Computed values

Formula & Space group & Case & Functional & Distance between the In-P neighbours that the load stretches most (at 12.5% tensile strain) [Å] & Distance between the In-P neighbours that the load stretches most (at 15% tensile strain) [Å] & Distance between the In-P neighbours that the load stretches most (at 15.8% tensile strain) [Å] & Distance between the In-P neighbours that the load stretches most (at 16.2% tensile strain) [Å] & Distance between the In-P neighbours that the load stretches most (at 16.9% tensile strain) [Å] & Distance between the In-P neighbours that the load stretches most (at 17.5% tensile strain) [Å] \\
\hline
InP & F-43m & ordered alloy with Y on 1 of 8 In sites, neutral In7YP8 cell of symmetry F-43m, in tension along [111], other stresses relaxed & r2SCAN & 2.870 & 3.007 & 3.059 & 3.096 & 3.144 & 3.225 \\